Simulation summary

La$_{7}$PtBr$_{12}$ (R$\bar{3}$) / r2SCAN+rVV10 / average partial charge on lanthanum by Bader partitioning 1.66 e / average partial charge on platinum by Bader partitioning -2.74 e / average partial charge on bromine by Bader partitioning -0.74 e
Hf$_{3}$Pd$_{2}$CuAl$_{3}$ (P$\bar{6}$2m) / r2SCAN meta-GGA / average partial charge on hafnium by Bader partitioning 1.60 e / average partial charge on palladium by Bader partitioning -2.45 e / average partial charge on copper by Bader partitioning -2.72 e / average partial charge on aluminum by Bader partitioning 0.94 e
La$_{2}$ScPd$_{4}$Sn$_{3}$ (P$\bar{4}$m2) / r2SCAN meta-GGA / average partial charge on lanthanum by Bader partitioning 1.55 e / average partial charge on scandium by Bader partitioning 1.49 e / average partial charge on palladium by Bader partitioning -1.10 e / average partial charge on tin by Bader partitioning -0.06 e
Y$_{2}$Sc$_{6}$O (I4/mmm) / r2SCAN meta-GGA / average partial charge on yttrium by Bader partitioning 0.31 e / average partial charge on scandium by Bader partitioning 0.17 e / average partial charge on oxygen by Bader partitioning -1.61 e
Rb$_{3}$TlIn$_{2}$O$_{6}$ (C2/m) / r2SCAN meta-GGA / average partial charge on rubidium by Bader partitioning 0.82 e / average partial charge on thallium by Bader partitioning 1.49 e / average partial charge on indium by Bader partitioning 1.87 e / average partial charge on oxygen by Bader partitioning -1.28 e
praseodymium disilicide (I4$_{1}$/amd) / r2SCAN meta-GGA / average partial charge on praseodymium by Bader partitioning 1.44 e / average partial charge on silicon by Bader partitioning -0.72 e
Rb$_{2}$Sn$_{2}$SeS$_{2}$ (C2/m) / r2SCAN+rVV10 / average partial charge on rubidium by Bader partitioning 0.80 e / average partial charge on tin by Bader partitioning 0.85 e / average partial charge on selenium by Bader partitioning -1.05 e / average partial charge on sulfur by Bader partitioning -1.12 e
Cs$_{2}$Be$_{3}$S$_{4}$ (Ibam) / r2SCAN meta-GGA / average partial charge on cesium by Bader partitioning 0.80 e / average partial charge on beryllium by Bader partitioning 1.68 e / average partial charge on sulfur by Bader partitioning -1.66 e